Calculated properties

single gas-phase pair of neutral H and Pt atoms, lowest electronic state found, spin-unrestricted
functional: scalar-relativistic r2SCAN
twice the total spin projection (2S_z) at 0.07 Å: 1
twice the total spin projection (2S_z) at 0.1 Å: 1
twice the total spin projection (2S_z) at 0.125 Å: 1
twice the total spin projection (2S_z) at 0.15 Å: 1
twice the total spin projection (2S_z) at 0.2 Å: 1
twice the total spin projection (2S_z) at 0.25 Å: 1

single gas-phase pair of neutral Cu and In atoms, lowest electronic state found, spin-unrestricted
functional: scalar-relativistic r2SCAN
twice the total spin projection (2S_z) at 0.3 Å: 0.00
twice the total spin projection (2S_z) at 0.35 Å: 0.00
twice the total spin projection (2S_z) at 0.4 Å: 0.00
twice the total spin projection (2S_z) at 0.45 Å: 2
twice the total spin projection (2S_z) at 0.5 Å: 2
twice the total spin projection (2S_z) at 0.6 Å: 2

single gas-phase pair of neutral Ga and Nb atoms, lowest electronic state found, spin-unrestricted
functional: scalar-relativistic r2SCAN
twice the total spin projection (2S_z) at 1.3 Å: 2
twice the total spin projection (2S_z) at 1.4 Å: 2
twice the total spin projection (2S_z) at 1.5 Å: 2
twice the total spin projection (2S_z) at 1.6 Å: 2
twice the total spin projection (2S_z) at 1.8 Å: 2
twice the total spin projection (2S_z) at 2 Å: 6

single gas-phase pair of neutral Y and In atoms, lowest electronic state found, spin-unrestricted
functional: scalar-relativistic r2SCAN
twice the total spin projection (2S_z) at 0.3 Å: 4
twice the total spin projection (2S_z) at 0.35 Å: 4
twice the total spin projection (2S_z) at 0.4 Å: 2
twice the total spin projection (2S_z) at 0.45 Å: 2
twice the total spin projection (2S_z) at 0.5 Å: 4
twice the total spin projection (2S_z) at 0.6 Å: 4